{"formula": "Cs2MgTe2", "sg": "P42/mcm", "xc": "r2SCAN+rVV10", "mass per unit volume [g/cc]": 4.14, "energy relative to the most stable decomposition products [meV per atom]": 36, "cohesive energy [eV atom⁻¹]": 2.93}
{"formula": "CuAlSn2", "sg": "C2", "xc": "r2SCAN meta-GGA", "mass per unit volume [g/cc]": 5.59, "energy relative to the most stable decomposition products [meV per atom]": 60, "cohesive energy [eV atom⁻¹]": 3.56, "electronic DOS g(EF) [per eV per atom]": 0.13}
{"formula": "tetragonal Fe2Ni", "sg": "I4/mmm", "xc": "DFT (PBEsol)", "mass per unit volume [g/cc]": 8.70, "energy relative to the most stable decomposition products [meV per atom]": 55, "electronic DOS g(EF) [per eV per atom]": 0.76}
{"formula": "triclinic AuSb4P5", "sg": "P-1", "xc": "r2SCAN+rVV10", "mass per unit volume [g/cc]": 5.74, "energy relative to the most stable decomposition products [meV per atom]": 40, "cohesive energy [eV atom⁻¹]": 3.27, "electronic DOS g(EF) [per eV per atom]": 0.08}
{"formula": "triclinic Cu2Ge2MoTe5", "sg": "P-1", "xc": "r2SCAN+rVV10", "mass per unit volume [g/cc]": 6.68, "energy relative to the most stable decomposition products [meV per atom]": 137, "cohesive energy [eV atom⁻¹]": 3.51, "electronic DOS g(EF) [per eV per atom]": 0.37}
{"formula": "rhombohedral BaRuF6", "sg": "R-3", "xc": "r2SCAN meta-GGA", "mass per unit volume [g/cc]": 5.13, "energy relative to the most stable decomposition products [meV per atom]": -89, "cohesive energy [eV atom⁻¹]": 4.62}
{"formula": "triclinic Sc3Se5", "sg": "P-1", "xc": "r2SCAN+rVV10", "mass per unit volume [g/cc]": 4.57, "energy relative to the most stable decomposition products [meV per atom]": 74, "cohesive energy [eV atom⁻¹]": 5.05}
{"formula": "orthorhombic TiSi2N4", "sg": "Pnma", "xc": "r2SCAN meta-GGA", "mass per unit volume [g/cc]": 3.49, "cohesive energy [eV atom⁻¹]": 6.11}
{"formula": "orthorhombic Fe3N2S", "sg": "Imm2", "xc": "r2SCAN meta-GGA", "mass per unit volume [g/cc]": 4.89, "energy relative to the most stable decomposition products [meV per atom]": 54, "cohesive energy [eV atom⁻¹]": 4.65, "electronic DOS g(EF) [per eV per atom]": 0.36}
{"formula": "monoclinic InC", "sg": "Pc", "xc": "r2SCAN+rVV10", "mass per unit volume [g/cc]": 6.02, "energy relative to the most stable decomposition products [meV per atom]": 15, "cohesive energy [eV atom⁻¹]": 5.16, "electronic DOS g(EF) [per eV per atom]": 0.22}
{"formula": "Y3Fe4Ni2Ge6", "sg": "I4/mmm", "xc": "DFT (PBEsol)", "mass per unit volume [g/cc]": 7.42, "energy relative to the most stable decomposition products [meV per atom]": 5, "electronic DOS g(EF) [per eV per atom]": 0.73}
{"formula": "hexagonal HgThMoSe6", "sg": "P-62c", "xc": "r2SCAN+rVV10", "mass per unit volume [g/cc]": 8.25, "energy relative to the most stable decomposition products [meV per atom]": 368, "cohesive energy [eV atom⁻¹]": 3.90, "electronic DOS g(EF) [per eV per atom]": 0.38}
{"formula": "trigonal ordered Ba0.4Ca0.6O", "sg": "P-3m1", "xc": "r2SCAN meta-GGA", "mass per unit volume [g/cc]": 4.85, "cohesive energy [eV atom⁻¹]": 5.42}
{"formula": "tetragonal MnSi2Bi", "sg": "P4/nmm", "xc": "r2SCAN+rVV10", "mass per unit volume [g/cc]": 7.33, "energy relative to the most stable decomposition products [meV per atom]": 176, "cohesive energy [eV atom⁻¹]": 3.94, "electronic DOS g(EF) [per eV per atom]": 0.32}
{"formula": "monoclinic KGeSe3", "sg": "Cc", "xc": "r2SCAN meta-GGA", "mass per unit volume [g/cc]": 3.71, "cohesive energy [eV atom⁻¹]": 3.16}
{"formula": "MgCoS2", "sg": "P21/m", "xc": "r2SCAN+rVV10", "mass per unit volume [g/cc]": 3.71, "energy relative to the most stable decomposition products [meV per atom]": 87, "cohesive energy [eV atom⁻¹]": 4.25, "electronic DOS g(EF) [per eV per atom]": 0.25}
{"formula": "Mg5Fe2O8", "sg": "P-3m1", "xc": "r2SCAN meta-GGA", "mass per unit volume [g/cc]": 3.87, "energy relative to the most stable decomposition products [meV per atom]": 65, "cohesive energy [eV atom⁻¹]": 5.20}
{"formula": "Cu2BeO3", "sg": "I-4m2", "xc": "r2SCAN+U", "mass per unit volume [g/cc]": 5.43, "energy relative to the most stable decomposition products [meV per atom]": 27}
{"formula": "tetragonal Cr2UO6", "sg": "P4_2/mnm", "xc": "r2SCAN+U", "mass per unit volume [g/cc]": 7.08, "energy relative to the most stable decomposition products [meV per atom]": -12, "lab value": "Cr2UO6 (phase not stated): density = 7.31 g/cm³ (calculated from X-ray cell, powder X-ray diffraction)"}
{"formula": "BaNi9", "sg": "P-3", "xc": "r2SCAN meta-GGA", "mass per unit volume [g/cc]": 7.26, "energy relative to the most stable decomposition products [meV per atom]": 31, "cohesive energy [eV atom⁻¹]": 4.36, "electronic DOS g(EF) [per eV per atom]": 1.11}
{"formula": "cubic Sc6Ni8Ir8Si7", "sg": "Fm-3m", "xc": "r2SCAN meta-GGA", "mass per unit volume [g/cc]": 10.05, "energy relative to the most stable decomposition products [meV per atom]": 93, "cohesive energy [eV atom⁻¹]": 6.00, "electronic DOS g(EF) [per eV per atom]": 0.70}
{"formula": "orthorhombic V6SiB", "sg": "Pmc2_1", "xc": "r2SCAN meta-GGA", "mass per unit volume [g/cc]": 5.81, "energy relative to the most stable decomposition products [meV per atom]": 164, "cohesive energy [eV atom⁻¹]": 5.21, "electronic DOS g(EF) [per eV per atom]": 0.59}
{"formula": "monoclinic FePdF6", "sg": "C2/c", "xc": "r2SCAN+U", "mass per unit volume [g/cc]": 4.54}
{"formula": "orthorhombic Sc4Si", "sg": "Cmcm", "xc": "r2SCAN meta-GGA", "mass per unit volume [g/cc]": 3.03, "energy relative to the most stable decomposition products [meV per atom]": 107, "cohesive energy [eV atom⁻¹]": 4.48, "electronic DOS g(EF) [per eV per atom]": 0.85}
{"formula": "triclinic SrW5Ge3", "sg": "P-1", "xc": "r2SCAN meta-GGA", "mass per unit volume [g/cc]": 11.78, "energy relative to the most stable decomposition products [meV per atom]": 88, "cohesive energy [eV atom⁻¹]": 6.02, "electronic DOS g(EF) [per eV per atom]": 0.37}
{"formula": "Ni2Cu3", "sg": "P-3m1", "xc": "r2SCAN meta-GGA", "mass per unit volume [g/cc]": 9.33, "energy relative to the most stable decomposition products [meV per atom]": 32, "cohesive energy [eV atom⁻¹]": 4.17, "electronic DOS g(EF) [per eV per atom]": 0.53}
{"formula": "rhombohedral BiCrBPTe6", "sg": "R-3", "xc": "r2SCAN+rVV10", "mass per unit volume [g/cc]": 6.04, "energy relative to the most stable decomposition products [meV per atom]": 99, "cohesive energy [eV atom⁻¹]": 3.30}
{"formula": "Ga2GeSi2Te3", "sg": "R3m", "xc": "optB86b-vdW", "mass per unit volume [g/cc]": 4.86, "energy relative to the most stable decomposition products [meV per atom]": 49}
{"formula": "monoclinic Y2Sc2ZrP3", "sg": "P2_1/c", "xc": "r2SCAN meta-GGA", "mass per unit volume [g/cc]": 4.64, "energy relative to the most stable decomposition products [meV per atom]": 73, "electronic DOS g(EF) [per eV per atom]": 0.55}
{"formula": "tetragonal ScCr2As2", "sg": "P4/nmm", "xc": "r2SCAN+rVV10", "mass per unit volume [g/cc]": 5.70, "energy relative to the most stable decomposition products [meV per atom]": 61, "cohesive energy [eV atom⁻¹]": 4.31, "electronic DOS g(EF) [per eV per atom]": 0.33}
{"formula": "monoclinic CaAg4MgO4", "sg": "C2", "xc": "r2SCAN meta-GGA", "mass per unit volume [g/cc]": 5.37, "energy relative to the most stable decomposition products [meV per atom]": 128, "cohesive energy [eV atom⁻¹]": 3.88}
{"formula": "Y2HfSi", "sg": "Pnma", "xc": "r2SCAN meta-GGA", "mass per unit volume [g/cc]": 6.26, "energy relative to the most stable decomposition products [meV per atom]": 216, "cohesive energy [eV atom⁻¹]": 5.16, "electronic DOS g(EF) [per eV per atom]": 0.80}